Computed values

compound & system & method & remark & quadrupole coupling C_Q of ¹⁷O [MHz] & field-gradient asymmetry η \\
\hline
reduced-density amorphous InGaZnO$_4$ (ρ = 4.75 g cm⁻³) & O atom (bonded to 2 In and 1 Ga; 2.75 Å from the defect) at interstitial H (charge -1; as H on metal; nearest metals Ga at 1.7 Å, Zn at 1.7 Å, Zn at 3.4 Å, In at 3.6 Å and Zn at 3.6 Å) & r2SCAN & such values missed their lab check; a learned potential made the glass; usually not the lowest form at this charge & 3.85 & 0.79 \\